ZnCdMgO3 (P3m1) (-2% biaxial strain in the (11-20) plane) was studied in PBEsol, where its m_e* equals 0.21 m0.